Calculated properties

PBE+D3(BJ) gives HfSSe (space group P3m1) a calculated energy gap of 0.54 eV.
PET-OMat-S (machine-learned potential) predicts that La<sub>2</sub>FeAlO<sub>6</sub> (lanthanum iron aluminum oxide) (space group P4/mmm) (remark: without LO-TO splitting) has a top zone-centre optical mode of 679 cm^-1.
GLLB-SC gives ScGaO<sub>3</sub> (scandium gallium oxide) (space group R3c) a calculated minimum direct band gap of 6.045 eV.
GFN1-xTB (tight binding) gives Ge<sub>3</sub>Si (space group C2/m) (+2% [001] uniaxial strain) a lowest optical-branch frequency at the BZ center (negative for an imaginary mode) of 54.33 cm^-1.
PET-MAD-S 1.6 (machine-learned potential) gives BaTaO<sub>3</sub> (barium tantalum oxide) (space group Pm-3m) a bulk modulus B<sub>0</sub> of 177 GPa.
LDA predicts that ZnGe<sub>2</sub>O<sub>5</sub> (space group P-1) has an electron effective mass m* of 0.25 m0.
r2SCAN predicts that In<sub>3</sub>AlN<sub>4</sub> (indium aluminum nitride) (space group Pm) (+3% (001) biaxial strain, out-of-plane dimension fixed) has an electron effective mass m* of 0.08 m0.
RPBE+D3 gives GaCuAsCl (space group R3m) (remark: doubtful) an electronic DOS in a window of about ±0.2 eV centered on the Fermi energy of 0.439 states/eV per atom.